First-principles data

| Crystal | Space group | Theory | Lowest Γ-point phonon frequency excluding acoustic modes (imaginary reported as negative) [cm-1] |
|---|---|---|---|
| MnBeGeSiAs4 | I-4 | SevenNet-0 (machine-learned potential) | 72.38 |